Simulation summary

| crystal | space group | system | method | remark | result |
|---|---|---|---|---|---|
| Ag2Pt9Cr | P4/mmm | spin-unpolarized | HSE03 | - | average DOS within approximately ±0.4 eV of the Fermi level 0.854 states/eV per atom |
| Mo2Ta2S5Te3 | P3m1 | - | LDA | doubtful | total magnetic moment per atom 0.00 μB per atom |
| V3Hf2N5 | P-6m2 | - | SevenNet-l3i5 (machine-learned potential) | - | Hill shear modulus 91.39 GPa; Young's modulus (Voigt–Reuss–Hill average) 247.8 GPa; C11 388.9 GPa; C12 227.6 GPa; C13 188.7 GPa; C33 632.5 GPa |
| SnMg2Si2O8 | C2/m | - | SevenNet-0 (machine-learned potential) | - | volume 10.5 Å³/atom |
| PdS2Br6 | P-1 | at a pressure of 2 GPa | r2SCAN+rVV10 | - | maximum first-shell bond length around sulfur 2.298 angstrom; relative volume variation -9.287 % |
| Mn2S3 | R-3c | - | HSE06 | - | theoretical bandgap 0.00 eV |
| NbTaSe5 | P4/nmm | - | r2SCAN0 | - | theoretical bandgap 0.50 eV |
| MoVF6 | P4/mmm | P4/mmm configuration, 67% heteroatomic pairs | r2SCAN | doubtful: it includes the strain energy of another functional's geometry | ΔE relative to the Fm-3m configuration -281.2 meV per atom |
| Pt2ZrSe6 | C2/m | +2.4% (001) biaxial strain, out-of-plane dimension fixed | PBEsol0 | - | theoretical bandgap 1.61 eV |
| Be2C3 | Pnnm | - | r2SCAN | - | orientationally averaged effective hole mass (harmonic average) 0.891 mₑ |
| NiK2H4 | I4/mmm | in the unit cell of Rb2NiH4 | PET-OMat-S (machine-learned potential) | - | Hill shear modulus 5.52 GPa; Young's modulus (Voigt–Reuss–Hill average) 13.61 GPa; C11 18.09 GPa; C12 5.83 GPa; C13 0.96 GPa; C33 24.92 GPa |
| perovskite VScO3 | - | - | r2SCAN | - | maximum site-projected spin moment 1.591 Bohr magnetons |
| PtNb | Pnma | in the unit cell of NbCo | PBEsol | - | average DOS within approximately ±0.4 eV of the Fermi level 0.656 states/eV per atom; Hill shear modulus 127.3 GPa; Young's modulus (Voigt–Reuss–Hill average) 352.0 GPa; ν_VRH 0.382; longitudinal sound velocity vl (polycrystalline) 6.170 km s⁻¹; polycrystalline shear wave velocity 2.695 km s⁻¹ |
| KCO2H | Cmcm | - | DSH | - | theoretical minimum vertical band gap 9.274 eV |
| AgCa2AlTe4 | I-42m | - | r2SCAN+rVV10 | - | heat of formation -0.95 eV/atom |
| W2ZrTiC4 | P2/m | - | PET-OMAD-S (machine-learned potential) | - | Hill shear modulus 170.9 GPa; Young's modulus (Voigt–Reuss–Hill average) 428.5 GPa; ν_VRH 0.254; longitudinal sound velocity vl (polycrystalline) 6.926 km s⁻¹; polycrystalline shear wave velocity 3.979 km s⁻¹; Debye temperature from elastic constants 597.6 K |
| VWTa2Te8 | P3m1 | - | PBEsol+DMFT | - | maximum dynamically screened moment of a d shell in the paramagnetic state 0.849 Bohr magnetons; largest instantaneous d-shell magnetic moment 2.043 Bohr magnetons; quasiparticle mass enhancement 1/Z 1.348 |
| Fe4CoNi3 | P4mm | +1% biaxial strain in the (100) plane | LAK | - | total magnetic moment per atom 1.89 μB per atom |
| Pb5Se4Te | P-6m2 | - | r2SCAN | - | orientationally averaged effective hole mass (harmonic average) 0.298 mₑ |
| Zn6CuMn | P4/mmm | - | PBEsol+DMFT | - | maximum dynamically screened moment of a d shell in the paramagnetic state 2.661 Bohr magnetons; largest instantaneous d-shell magnetic moment 2.953 Bohr magnetons |
| Zn2PdPt3Y2 | P3m1 | - | PET-OMAD-S (machine-learned potential) | - | C44 39.91 GPa; ν_VRH 0.346; longitudinal sound velocity vl (polycrystalline) 3.982 km s⁻¹; polycrystalline shear wave velocity 1.934 km s⁻¹; Debye temperature from elastic constants 246.2 K |
| SiGe | P-6m2 | (10-10) in-plane biaxial strain of +0.75% | Tersoff (force field) | - | lowest ω_opt(Γ) (< 0 if imaginary) 84.76 1/cm |
| CuFeBi | P4/nmm | - | r2SCAN | - | average DOS within approximately ±0.2 eV of the Fermi level 0.403 states/eV per atom; spin polarisation in the vicinity of the Fermi level -22.89 %; Hill shear modulus 33.90 GPa; Young's modulus (Voigt–Reuss–Hill average) 88.42 GPa; C11 130.0 GPa; C12 79.15 GPa |
| SnCdTlKSe4 | I222 | in the unit cell of KTlCdSnTe4 | HSE06 | - | theoretical bandgap 2.75 eV |
| Al3TiHf4 | Fmmm | - | optPBE-vdW | - | heat of formation -0.26 eV/atom |
| Ag2CdZn3Ga2S8 | P1 | at 8 GPa | revTPSS | - | theoretical bandgap 1.90 eV |
| Mn2YB2 | I4/mmm | - | LDA | - | heat of formation -0.40 eV/atom |
| HgCd2BeMg2S6 | Pm | - | PET-OMat-S (machine-learned potential) | without LO-TO splitting | ω_max(Γ) 519 1/cm |
| AlCuTi2 | Pmmm | (001) in-plane biaxial strain of +1.5% | EAM (force field) | doubtful: it relaxed to a cell whose proportions differ from the given one's by over 8% | elastic strain energy 2.874 meV per atom; average in-plane stress (σxx + σyy)/2 (tensile > 0) 1.929 GPa |
| LaScOS2 | P4/nmm | - | r2SCAN | - | heat of formation -2.78 eV/atom |
| C9Si7 | P3m1 | - | r2SCAN | - | D_calc 3.085 g/cm^3; average nearest-neighbor distance 1.761 angstrom; a 2.784 angstrom; c-axis length 24.43 angstrom; average of the 4 shortest interatomic distances from the C site 1.724 angstrom |
| HfNi2Si | Pmma | - | LAK | - | average DOS within approximately ±0.2 eV of the Fermi level 0.481 states/eV per atom |